First-principles data

According to LDA, Pb$_4$SnSSe$_4$ [R3m] has a formation energy of -0.60 eV/atom.
According to PBEsol, Sr$_3$CoO$_6$ [C2/m] has a formation energy of -1.97 eV/atom.
According to r2SCAN, Mo$_3$S$_4$Se$_2$ [P3m1] (remark: doubtful: it includes the strain energy of another functional's geometry) has a formation energy of -0.63 eV/atom.
According to PBEsol, Ca$_2$Cu$_4$SeO$_3$ [Cm] has a formation energy of -1.14 eV/atom.
At the HSE06 level, TiTa$_2$Si$_2$ [P4/mbm] (remark: doubtful: it includes the strain energy of another functional's geometry) shows a formation energy of -0.79 eV/atom.
At the LDA level, BeHg$_4$S$_3$Te$_2$ [R3m] (remark: doubtful: it includes the strain energy of another functional's geometry) shows a formation energy of -0.20 eV/atom.
According to r2SCAN, ordered GaSe$_{1.75}$S$_{0.25}$ [P1] has a formation energy of -0.52 eV/atom.
At the PET-MAD-S 1.6 (machine-learned potential) level, CuGe$_2$As$_3$ [Cc] shows a formation energy of -0.05 eV/atom.
According to LDA, MoGeO$_2$ [C2/m] (remark: doubtful: it includes the strain energy of another functional's geometry) has a formation energy of -1.57 eV/atom.
According to PBEsol, TiNiGe [Pnma] has a formation energy of -0.75 eV/atom.
At the OFR2 level, CdAg$_2$TiS$_4$ [I-4] (remark: doubtful: it includes the strain energy of another functional's geometry) shows a formation energy of -0.73 eV/atom.
According to MACE-MPA-0 (machine-learned potential), HfAgCu$_4$ [F-43m] has a formation energy of -0.14 eV/atom.